DFT results

AlPO4 (P21), (001) surface, 9.0 Å film by PBE+D3(BJ) (remark: doubtful: it includes the strain energy of another functional's geometry) => surface energy 0.95 J/m2